DFT results

Within r2SCAN-L, AuNiZr2 [P4mm, no. 99] is found to have an average DOS within approximately ±0.2 eV of the Fermi level of 0.638 states/eV per atom and a mean Fermi speed of 3.891 10⁵ m/s.